Calculations on the reaction O-H* + Ru(EtCp)(NC4H4) → O-Ru(EtCp)* + pyrrole (Ru(EtCp)(NC4H4) = (ethylcyclopentadienyl)(pyrrolyl)ruthenium) on Cu2O(100) with bridging OH at an areal density of 5.6/nm², standing in for copper's native oxide (A = 1.43 nm², P = 10 Pa) with transition-state theory on r2SCAN+rVV10 (remark: this method missed its lab check on sticking probabilities; a higher saddle may lie on the way) yield a log10(net TOF / s⁻¹) at 150 °C, without competing reactions of -2.9, a log10(net TOF / s⁻¹) at 250 °C, without competing reactions of -2.6, a log10(net TOF / s⁻¹) at 350 °C, without competing reactions of -2.4 and a log10(net TOF / s⁻¹) at 450 °C, without competing reactions of -2.2.
Calculations on a free-standing (001) slab of antipolar orthorhombic (Pbca) Hf0.5Zr0.5O2 with 6 cation layers (indices for lattice parameters 10.0, 5.2 and 5.1 Å, cation planes alternately Hf and Zr, ε_biaxial = -1.5%, pristine surfaces) with r2SCAN+rVV10 (remark: not checked against measurements) yield a surface energy γ (mean of both faces, relative to the equally strained crystal) of 2.13 J m⁻², an energy difference ΔE relative to the undeformed monoclinic (P21/c) bulk crystal of 611.5 meV per cation, an E_bulk(parent crystal, same strain) − E_bulk(monoclinic P21/c, unstrained) of 46.1 meV per cation and an absolute vacuum-level difference between the two surfaces of 0.00 eV.
With r²SCAN, we obtain for an O atom (bonded to 4 In at 2.08 to 2.37 Å) in amorphous In2O3 (pristine, quenched model 2) (remark: such values missed their lab check; a learned potential made the glass) a ¹⁷O quadrupole coupling C_Q (eQV_zz/h) of -2.77 MHz and a quadrupolar asymmetry of 0.53.
Calculations on the reaction Rh(acac)(cod)* → Rh(cyclo[CH2CH2CHCHCH2CHCHCH])(acac)* + H* on Rh(111) precovered with 3.8 NH per nm² (1.57 nm² cell, acac: acetylacetonate, cod: 1,5-cyclooctadiene) with harmonic transition-state theory on r2SCAN+rVV10//rev-vdW-DF2 (remark: the same calculation in rev-vdW-DF2 missed its lab check on clean surfaces' barriers; any barrier to entering the layer is left out; the slab's lower magnetic state isn't used; may be too fast, as any rise to the separated fragments isn't counted) yield a log10 of the reactive uptake coefficient at 300 °C, excluding site blocking by the layer of 0.0.
With r²SCAN, we obtain for an O atom (bonded to 3 In and 1 Zn; 2.90 Å from the defect) at interstitial H (charge -1; as H on metal; nearest metals Zn at 1.6 Å, In at 1.8 Å, In at 3.2 Å, In at 3.4 Å and Ga at 3.5 Å) in amorphous In-Ga-Zn oxide (In:Ga:Zn = 2:1:1) (remark: not checked against measurements; a learned potential made the glass; usually not the lowest form at this charge; includes a lasting rearrangement of the glass; without the cell's charged background, about 0.2 eV higher per unit of positive charge; with the core hole its sign may differ) an initial-state O 1s core-level binding energy shift relative to the O average in the defect-free film of -0.07 eV and an O 1s binding energy shift without final-state effects, relative to the same atom in the absence of the defect of -0.17 eV.
Calculations on a Zn atom (bonded to 4 O; 3.80 Å from the defect) at an O vacancy (charge 0; the missing O was bonded to 3 Ga; nearest metals Ga at 1.4 Å, Ga at 1.6 Å, Ga at 2.3 Å, Zn at 3.2 Å and Ga at 3.3 Å) in amorphous Ga-Zn oxide (Ga:Zn = 2:1) with r²SCAN (remark: not checked against measurements; a learned potential made the glass; with the core hole its sign may differ) yield an initial-state Zn 1s core-level binding energy shift relative to the Zn average in the defect-free film of -0.06 eV and a Zn 1s binding energy shift without final-state effects, relative to the same atom in the absence of the defect of 0.03 eV.
Calculations on SF6 adsorbed on hydroxylated α-Al2O3(0001), with 15.3 bridging OH per nm² (coverage 0.73 per nm², intact) with r2SCAN+rVV10 yield a net Bader charge of the adsorbate of -0.02 e and an E_vac(after adsorption) − E_vac(before adsorption) of 0.01 eV.
Calculations on the Ir + Pt system (two neutral atoms in free space) (lowest-energy electronic solution found, interaction potential in units of the bare nucleus–nucleus Coulomb energy) with scalar-relativistic r2SCAN (remark: not checked against measurements) yield a Coulomb screening factor for atoms 1 Å apart of 0.00367.